First-principles data

clean RuAl(110) surface, surface Ru atom (bonded to 6 Al and 4 Ru, and to 3 C of the adsorbate; 0.3 Å above the adsorbate-free surface's top heavy atom) beside reacted thiophene (rearranged), adsorbed at a surface density of 1.00 × 10¹⁴ per cm²
functional: r2SCAN ΔSCF on r2SCAN+rVV10 geometries
remark: its lab check passed, but had no case like this; its calibration, in a metal, may not carry over; other products may be lower
binding energy of the Ru 3d5/2 photoemission line (zero at the Fermi level, calibrated using one measured line): 279.23 eV

Ru(0001) with a quarter monolayer of atomic oxygen adsorbed at hcp hollows in a (2×2) arrangement, surface Ru atom (bonded to 9 Ru, and to S of the adsorbate; 1.2 Å below the adsorbate-free surface's top heavy atom) beside intact adsorbed EtSH, adsorbed at a surface density of 0.99 × 10¹⁴ per cm²
functional: RPBE ΔSCF on r2SCAN+rVV10 geometries
remark: its lab check passed, but had no case like this
binding energy of the Ru 3d5/2 photoemission line (zero at the Fermi level, calibrated using one measured line): 279.68 eV
Ru 3d5/2 binding energy shift relative to the substrate peak: -0.32 eV